Computed values

AlAs, at a pressure of 2 GPa / B3PW91 / theoretical minimum direct energy gap: 3.524 eV [measured: AlAs (F-43m) at ambient pressure: smallest direct gap 3.01 eV (300 K)]